Si–O bond-breaking step in the wet etching of SiO2 (modeled by the Si(OSiH3)3-OSiH3 cluster) by aqueous HO2⁻ with retention of the etchant's O–O bond, 1 M etchant, 3 more waters treated explicitly, associative channel by ωB97M-V/SMD//B3LYP-D4 (remark: this method missed its lab check) -> ΔE‡_elec(gas) contribution to ΔG‡ (25 °C) -111.4 kJ mol⁻¹, ΔΔG‡_solv (continuum model, 25 °C) 88.2 kJ mol⁻¹, zero-point component ΔE_ZPE of the Gibbs activation energy at 25 °C 13.8 kJ mol⁻¹, thermal enthalpy contribution to the Gibbs free energy of activation at 25 °C -5.3 kJ mol⁻¹, -TΔS term in the Gibbs free energy barrier at 25 °C 71.3 kJ mol⁻¹
amorphous In-Zn oxide (In:Zn = 2:1), O atom (neighbours Zn at 1.92 Å (which has 3 O), In at 2.06 Å (6 O), In at 2.09 Å (4 O); 2.63 Å from the defect) at an O vacancy (charge +2; the missing O was bonded to 3 In; nearest metals In at 2.4 Å, In at 2.5 Å, Zn at 2.8 Å, In at 3.2 Å and In at 3.4 Å) by LAK on r2SCAN geometries (remark: such values missed their lab check; a learned potential made the glass; the sign means little, as η is near 1) -> ¹⁷O quadrupolar coupling constant C_Q -5.48 MHz, asymmetry η_Q of the quadrupole coupling tensor 0.99
Ru2Al3 (space group I4/mmm, No. 139), Ca replacing Ru (Ca_Ru) by r2SCAN -> Bader charge on Ca 1.08 e, Ca magnetic moment 0.06 Bohr magnetons, defect relaxation volume 14.6 Å3, nearest Ca–Ru separation 2.73 Å, nearest Ca–Al separation 2.76 Å
fourth transition state in the aqueous cleavage of the Ge-O bond of GeF3-OSi(OH)3 (a cluster model of a silicate of Ge) by F⁻, 3 further explicit waters, etchant at 1 mol/L, associative path; at this point: Ge-O breaks by B3LYP-D4/C-PCM -> interatomic distance r(Ge-O) for the bond to the departing group 2.883 Å, magnitude of the imaginary wavenumber 63 cm^-1